Simulation summary

Ta5Ga3 (I4/mcm), (411) surface; r2SCAN; work function 4.29 eV